Formula, Space group, Case, Functional, Remark, Result, observed
HfZrSi2, No. 11, -, PET-MAD-S 1.6 (machine-learned potential), -, lowest optical phonon at the zone centre (negative if imaginary) 112.6 cm⁻¹, -
zinc-blende CdTe, No. 216, -, PBEsol, -, lattice constant a 6.502 Å; density 5.800 g/cm³; mean distance to the nearest neighbour 2.815 Å; shortest distance between two atoms 2.815 Å, "a = 6.482 Å (zincblende, 298 K), density = 5.9 g/cm³ (298 K)"
Zr3CN2(10-10) surface, No. 164, 11.3-Å-thick slab, PBEsol, -, surface energy 2.95 J/m2, -
In6As2Sb3P, No. 8, -, PBE, -, mean distance from Sb to its 6 nearest neighbours 3.069 Å; mean distance from P to its 6 nearest neighbours 2.898 Å, -
GdY5(010) surface, No. 38, 3.6-Å-thick slab, r2SCAN, -, net moment 1.85 μB/atom, -
Cd8S5Se3, Pm, -, RPBE, -, theoretical widest gap near the Fermi level 1.304 eV; theoretical gap between filled and empty levels 1.304 eV, -
SnSi4Ge5, No. 8, "B on the Si site (site 3 of 4), on 1 of 12 sublattice sites", revPBE+D3(BJ), doubtful: it includes the strain energy of another functional's geometry, substitution energy 0.67 eV, -
GaAl2As2Sb, No. 8, -, PET-OMAD-S (machine-learned potential), -, bulk modulus 59 GPa, -
ZrTiSi2, No. 11, -, PBEsol, -, lattice constant a 5.141 Å; lattice constant b 3.696 Å; lattice constant c 6.736 Å; density 5.068 g/cm³; mean distance to the nearest neighbour 2.530 Å; β of the conventional cell 91.27 °, -
Cs2RbSn3Br9, No. 164, -, HSE06@PBE, -, theoretical band gap 1.03 eV, -
GeSiO4, P21/c, "neutral Ge-on-Si antisite, 36-atom cell", HSE06, -, theoretical widest gap near the Fermi level 4.554 eV; theoretical gap between filled and empty levels 4.554 eV, -
LiCuBr2, No. 115, -, PBE+D3(BJ), -, lattice constant a 4.127 Å; lattice constant c 5.140 Å; density 4.368 g/cm³; mean distance to the nearest neighbour 2.483 Å; mean spacing of the layers 5.140 Å, -
HfZr2N3, No. 71, -, SevenNet-l3i5 (machine-learned potential), without LO-TO splitting, top optical phonon 477 cm-1, -
Pt3Se5S, -, two-dimensional crystal, PBEsol, doubtful, ionization energy 5.93 eV, -
HfTaC2, No. 166, "W on the Ta site, 14.3% W substitution", rev-vdW-DF2, -, density of states within about 0.4 eV of the Fermi level 0.277 states/eV per atom, -
LuScP2(110) surface, No. 123, 8.2-Å-thick slab, AM05, -, theoretical band gap 0.00 eV, -
β-TaNO(001) surface, No. 14, 5.1-Å-thick slab, PBE, -, mean distance to the nearest neighbour 1.929 Å; distance between the film's outermost nuclei 4.543 Å; shortest distance between two atoms 1.909 Å, -
Cu2WS4, P-42m, "sheet, 4 layers", PBE+D3(BJ), -, ionization energy 5.67 eV, -
CsKAs2F12, No. 2, "Si on the As site, 25% Si substitution", PBEsol, -, lattice constant a 5.057 Å; lattice constant b 5.084 Å; lattice constant c 10.27 Å; mean distance from the doped site to its 6 nearest neighbours 1.692 Å; change in volume per atom -0.755 %, -
NaLi3F4, No. 221, -, PET-MAD-S 1.6 (machine-learned potential), -, volume 9.4 Å³/atom, -
NbWS3Te, No. 156, "Ta on the W site, on 1 of 4 sublattice sites", vdW-DF-cx, doubtful, density of states within about 0.4 eV of the Fermi level 0.578 states/eV per atom, -
zinc-blende ZnSe(110) surface, No. 216, 10.1-Å-thick slab, HSE06@PBE, -, ionization energy 6.38 eV, "ionisation energy = 6.82 eV ((110) face, photothreshold)"
HfTiGe2O8, No. 71, -, PBE, -, hole mass (harmonic mean over directions) 1.802 m_e; highest zone-centre vibration of the computed cell 790.8 cm⁻¹; energy of mixing from TiGeO4 and HfGeO4 in the Cmmm structure 3.677 meV/atom, -
Hg2PBr, No. 160, -, revPBE, -, energy of formation -0.27 eV/atom, -